{"compound": "(101) surface of α-cristobalite SiO2 with 4.9 Q³ silanols/nm²", "system": "gain peak (mostly the O-H stretch of weakly hydrogen-bonded OH bonded to Hf and Si) in the infrared difference spectrum (after less before, reacting groups only, field normal to the surface, 20 cm-1 line width) of the step B-O-H* + HfCl4 → B-O-HfCl3* + HCl (earlier: BCl3 binds at O-H and loses Cl as HCl, then H2O replaces the grafted group's Cl with OH, releasing HCl (twice)), cell area 1.6 nm²", "method": "r2SCAN+rVV10", "remark": "not checked against measurements; the product may have lower forms", "integrated absorption intensity A gained per cell, as for one IR line of equal height [km/mol]": 1.2}